Computed values

- YSc5In2N8 in R3m: PBE calculated VBM–CBM gap 0.67 eV
- CuAu-ordered Ga2PAs: PBE calculated VBM–CBM gap 1.30 eV [observed: GaP0.5As0.5 (alloy, F-43m): band gap = 2.05 eV]
- ZrSnSSe3 in P3m1, +2.4% biaxial strain in the (0001) plane, other dimensions held: r2SCAN+rVV10 calculated VBM–CBM gap 0.87 eV
- ScGaN2 in R-3m: HSE06 calculated VBM–CBM gap 2.68 eV
- CdMg3O4 in Pm-3m, at 3 GPa: HSE06@PBE calculated VBM–CBM gap 2.75 eV
- TaP2 (tantalum diphosphide) in C2/m: PBEsol calculated VBM–CBM gap 0.00 eV
- Cs2S3 (dicesium trisulfide) in Cmc2_1, ε_biax = +1% in the (010) plane: LDA calculated VBM–CBM gap 1.18 eV
- SiGe7 in Amm2: HSE06 calculated VBM–CBM gap 0.53 eV